Calculations on VRb2OF5 [#107] with an independent-particle absorption spectrum (r2SCAN, shifted to HSE06's gap) yield an electronic permittivity by independent particles of 2.50, a Abbe number of 36.7 and a computed height of the onset of absorption above the band gap of 0.63 eV.